First-principles data

Formula & System & Functional & Remark & Lowest segregation energy relative to the same kind of site in bulk TiSi$_2$ (negative if bound) [eV] \\
\hline
substitutional Co on Ti sites at the (011) twin boundary in C54 TiSi$_2$ & 0.88 solute atoms per square nanometre, a-axis shortest, c-axis longest & DFT (r2SCAN) & not checked against measurements; the solute's site lies off the boundary plane & 0.03 \\